Si: silicon with 3 N added, in charge state −1, structure 143db7 by PBEsol → energy relative to the starting structure -0.01 eV